Simulation summary

| Crystal | Case | Functional | Remark | Adsorption energy E_ads (negative = exothermic) [eV] |
|---|---|---|---|---|
| ZnEt2 adsorbed on bare Ag(111) | coverage 0.87 per nm², intact | rev-vdW-DF2 | the same calculation in r2SCAN+rVV10 missed its lab check | -0.64 |